DFT results

Q: What does transition-state theory on HSE06-D3(BJ)//r²SCAN+rVV10 give for the reaction O-H* + LaCp3 → O-La(C5H5)2* + CpH (LaCp3 = tris(cyclopentadienyl)lanthanum) at a full inhibitor layer of butanethiol (bound by BuSH + OH* → C4H9S* + H2O; 3.3 per nm²), less one molecule per cell, on a-HfO₂ slab with 6.7 surface OH per nm² (A = 1.19 nm², P = 10 Pa) (remark: not checked against measurements; one patch of a glass that a learned potential made; with estimated vibrations)?
A: The log10(r_net / s⁻¹) per site at 150 °C, competing reactions neglected is 2.5, the log10(r_net / s⁻¹) per site at 250 °C, competing reactions neglected is 3.8 and the log10(r_net / s⁻¹) per site at 350 °C, competing reactions neglected is 3.3.

Q: What does r²SCAN+rVV10 give for the reaction O-H* + Ru(EtCp)2 → O-Ru(EtCp)* + EtCpH (Ru(EtCp)2 = bis(ethylcyclopentadienyl)ruthenium) at a full inhibitor layer of (tert-butyl)(dimethylamino)dimethylsilane (bound by SiMe2(tBu)(NMe2) + H* → SiC6H15* + C2H7N; 2.1 per nm²) on a-SiO₂ slab with 4.1 surface OH per nm² (slab cell with a surface area of 1.45 nm²) (remark: an unconfirmed saddle; one patch of a glass that a learned potential made; the slab has a lower form)?
A: The d(H–C) of the reacting pair at the TS is 1.10 Å, the d(Ru–O) of the reacting pair at the TS is 3.03 Å, the d(O–H) of the reacting pair at the TS is 2.36 Å, the reacting ruthenium–carbon distance at the transition state, shortest of 5 is 2.16 Å and the reacting ruthenium–carbon distance at the transition state, longest of 5 is 2.47 Å.

Task: estimate the transition-state theory on r²SCAN+rVV10 result for the reaction Ru(EtCp)2 → C14H17Ru* + H* (by C-H scission, on the surface's metal atoms; Ru(EtCp)2 = bis(ethylcyclopentadienyl)ruthenium) at a full inhibitor layer of aniline (bound by aniline → C6H6N* + ½ H2; 3.5 per nm²) on W(110)-(2×1)-O (0.5 ML, threefold hollow sites) (A = 1.70 nm², P = 10 Pa) (remark: not checked against measurements; an unconfirmed saddle; assumes that the H is carried off; the inhibitors move aside, over an unknown barrier; with estimated vibrations).
Answer: log10(r_net / s⁻¹) per site at 150 °C, competing reactions neglected -22.6, log10(r_net / s⁻¹) per site at 250 °C, competing reactions neglected -18.5 and log10(r_net / s⁻¹) per site at 350 °C, competing reactions neglected -15.6

Task: estimate the r²SCAN+rVV10 result for the reaction Hf(MeCp)2Me(OMe) → Hf(MeCp)2(OMe)* + Me* (Hf(MeCp)2Me(OMe) = methoxo(methyl)bis(methylcyclopentadienyl)hafnium) on Ru(0001) precovered with one monolayer of H in threefold fcc hollows (slab cell with a surface area of 1.01 nm²) (remark: this method missed its lab check on barriers; from a constrained structure, not a true saddle).
Answer: E_TS relative to the separated reactants -0.03 eV

Task: estimate the r²SCAN+rVV10 result for triisobutylaluminium adsorbed on bare Cu(111) (1.48 nm² cell).
Answer: shortest distance from the molecule's Al to the surface's Cu 2.73 Å, Δd_max(Al–C)/d_0 upon adsorption 3 % and net charge of the adsorbed molecule by Bader charge analysis 0.01 e

Q: What does r²SCAN+rVV10 give for tricarbonyl(trimethylenemethane)ruthenium adsorbed on a full inhibitor layer of CF3C2H4SH (bound by CF3C2H4SH → C3H4SF3* + ½ H2; 5.6 per nm²) on pristine (100) surface of TiN (slab cell with a surface area of 1.78 nm²) (remark: not checked against measurements)?
A: The molecular adsorption energy (negative if bound) is -0.30 eV.